DFT results

GGA-PBEsol run on Co monomer on Ta(110) with a quarter of the first-layer atoms replaced by Cr (remark: functionals disagree on its spin; the added element's arrangement is assumed) finished: nearest Ta neighbor distance in the transition-state geometry of the most favorable hop = 2.29 Å, elevation above the unadsorbed surface's outermost atom at the activated state of the easiest hop = 1.72 Å, Bader charge at the transition state of the lowest-barrier hop = -0.54 e, magnitude of the Hirshfeld atomic spin population N↑ − N↓ of the adatom at the easiest hop's saddle point = 0.92 μB